First-principles data

Calculations on the reaction Si2H6(g) → Si2H5* + H* (dissociative adsorption; Si2H5 goes to the Ge atom and H to the Si atom) at neighbouring atoms of two dimers in one row (bare Si and bare Ge) on clean Si(001)-2×1 (2.36 nm² cell) with transition-state theory on r2SCAN+rVV10 (remark: this method missed its lab check on barriers; a state with two lone dangling bonds may have a lower, spin-polarized form) yield a log10(k/s⁻¹) from the adsorbed state at 800 °C of 10.5 and a log10(k/s⁻¹) from the adsorbed state at 1000 °C of 10.8.

With transition-state theory on HSE06-D3(BJ)//r2SCAN+rVV10, we obtain for the etch step (*O)3Si(SH) + HF(g) + H2O(g) → (*O)3SiF + H2O(g) + H2S(g) (HF replacing SH, with H2O as the proton's relay) on SiO<sub>2</sub>(101) surface in the α-cristobalite phase with a silanol number of 4.9 OH/nm² (single silanols) (computational cell spanning 1.63 nm² in the surface plane) (remark: r2SCAN+rVV10 missed its lab check on barriers) a log10(k/s⁻¹) for barrier crossing from the adsorbed state at 25 °C of -10.4, a log10(k/s⁻¹) for barrier crossing from the adsorbed state at 250 °C of -1.2 and a log10(k/s⁻¹) for barrier crossing from the adsorbed state at 600 °C of 3.7.

Calculations on the reaction SiH2* → SiH* + H* (decomposition of an adsorbed fragment; the group's H moves to a surface Si atom that is two bonds from its site) bridging the two atoms of one dimer (Si and Si) on otherwise clean Si(001)-2×1, strained by +1.5% in its plane (2.44 nm² cell) with transition-state theory on HSE06-D3(BJ)//r2SCAN+rVV10 (remark: r2SCAN+rVV10 missed its lab check on barriers; the path was followed in a higher electronic state) yield a base-10 logarithm of the barrier-crossing rate constant in s⁻¹ at 400 °C of 3.3, a base-10 logarithm of the barrier-crossing rate constant in s⁻¹ at 600 °C of 5.5, a base-10 logarithm of the barrier-crossing rate constant in s⁻¹ at 800 °C of 6.9 and a base-10 logarithm of the barrier-crossing rate constant in s⁻¹ at 1000 °C of 7.9.

Calculations on the reaction N-SiH3* + NH3 + NH3 → N-SiH2(NH2)* + H2 + NH3 (co-reactant's ligand exchange; following N-H* + SiH3(NiPr2) → N-SiH3* + HNiPr2; the grafted Si is bonded to one NH of the surface) on β-Si<sub>3</sub>N<sub>4</sub>(0001) terminated with 6.0 NH<sub>2</sub> and 6.0 NH groups per nm² (cell cross-section 1.50 nm² parallel to the surface) with transition-state theory on HSE06-D3(BJ)//r2SCAN+rVV10 (remark: r2SCAN+rVV10 missed its lab check on barriers) yield a log10(k/s⁻¹) from the adsorbed state at 100 °C of -5.4, a log10(k/s⁻¹) from the adsorbed state at 200 °C of -2.4, a log10(k/s⁻¹) from the adsorbed state at 300 °C of -0.5 and a log10(k/s⁻¹) from the adsorbed state at 400 °C of 0.8.